Simulation summary

rev-vdW-DF2 run on solid Os(C17H29)(CO)2H (C17H29 has SMILES CC(C)c1c[c-](C(C)C)c(C(C)C)c1C(C)C), molecular crystal, SG C2/c, 4 f.u./primitive cell, hypothetical packing from the Ru analog, disordered structure modeled as ordered finished: crystal density = 1.725 g/cc, unique-axis cell parameter = 15.879 Å, wavenumber of the lowest-lying optical phonon at the Brillouin zone center = 28 cm⁻¹
DFT (PBEsol) run on Ru (P63/mmc), randomly placed Ar atoms on Ru sites, 3.1 per 100 lattice sites finished: calculated density = 12.3 g/cc, volumetric strain with respect to the ideal crystal with an equal number of sites (error bar of at least 0.5 percentage points) = 1.5 %